Computed values

Q: What does RPBE on rescaled r²SCAN geometries give for cleavage along a (111) plane doped with Bi at Ir sites in Ir (Fm$\bar{3}$m) (bismuth sheet concentration 3.91/nm², equivalent to 1 in every 4 primitive planar cells, neutral supercell, split at an interlayer distance of 2.22 Å) (remark: not checked against measurements)?
A: The change in the work of rigid separation from the pure host value, per bismuth atom is -1.99 eV, the ideal cleavage strength (rigid separation, estimated at the opening where the r2SCAN stress peaks) is 26.1 GPa and the relative shift of the maximum traction from the pure-crystal value, estimated at the opening of maximum traction in r2SCAN is -30.0 %.